Computed values

Q: What does rVV10 give for 1T-PtS2 [P-3m1, no. 164] (under biaxial strain of +3% in the (10-10) plane)?
A: The E(ε) − E(0) is 10.91 meV per atom and the average in-plane stress (tensile positive) is 3.185 GPa.

Q: What does GGA-PBEsol give for Ag1 Co9 Cu2 [P-1, no. 2] (P-1 chemical order, 50% hetero-pairs)?
A: The magnetic moment per atom is 1.24 μ_B/atom.

Task: estimate the r2SCAN+D3(BJ) result for Ag1 Ga1 Se1 Te1 [R3m, no. 160].
Answer: electronic density of states near the Fermi level (within about 0.2 eV) 0.705 states/eV per atom

Task: estimate the rSCAN result for triclinic CuWO4 [P-1].
Answer: electronic density of states near the Fermi level (within about 0.4 eV) 0.353 states/eV per atom

Task: estimate the r²SCAN result for C6 Hf1 Nb2 Ta6 [Immm, no. 71].
Answer: ΔE_f -0.72 eV/atom

Q: What does r²SCAN give for Ba2Pb4HfO8 [I4/mmm]?
A: The ΔE_f is -2.11 eV/atom.

Task: estimate the r²SCAN result for Sc6Bi2P [P-62m].
Answer: electronic density of states near the Fermi level (within about 0.2 eV) 1.090 states/eV per atom

Task: estimate the vdW-DF-C09 result for BaFeGeO6 [P312] (on the lattice of BaRuGeO6).
Answer: computed band gap E_g 0.00 eV